First-principles data

the gas-phase dissociation Sn(tBu)(NMe2)2 → Sn(tBu)(NMe2) + NMe2 was studied in PBE0-D3(BJ)//ωB97X-D3(BJ) (remark: not checked against measurements), where its bond cleavage energy at 0 K equals 1.18 eV. Within r2SCAN-D4//ωB97X-D3(BJ), the reaction TeOBr(g) → TeBr(g) + O(g) (remark: not checked against measurements) is found to have a bond cleavage energy at 0 K of 3.79 eV. Within B2GP-PLYP-D3(BJ)//ωB97X-D3(BJ), the gas-phase dissociation Mg(SMe)2 → Mg(SMe) + SMe (remark: not checked against measurements) is found to have a bond cleavage energy at 0 K of 3.13 eV. the gas-phase dissociation Co(allyl)(CO) → Co(allyl) + CO was studied in PBE0-D3(BJ)//ωB97X-D3(BJ) (remark: not checked against measurements), where its bond cleavage energy at 0 K equals 2.03 eV. Within r2SCAN-D4//ωB97X-D3(BJ), the gas-phase dissociation MeN=CH2 → CH2NCH2 + H (parent molecule: N-methylmethanimine) (remark: not checked against measurements) is found to have a bond cleavage energy at 0 K of 3.43 eV. the gas-phase dissociation PH2Ph → PH2 + Ph was studied in B2GP-PLYP-D3(BJ)//ωB97X-D3(BJ) (remark: not checked against measurements), where its bond cleavage energy at 0 K equals 3.50 eV. the reaction FeOBr(g) → FeBr(g) + O(g) was studied in B2GP-PLYP-D3(BJ)//ωB97X-D3(BJ) (remark: not checked against measurements; a ground state's spin is unsure), where its bond cleavage energy at 0 K equals 4.67 eV. the gas-phase dissociation TiF(NMe2) → TiF + NMe2 was studied in r2SCAN-D4//ωB97X-D3(BJ) (remark: not checked against measurements), where its bond cleavage energy at 0 K equals 3.48 eV.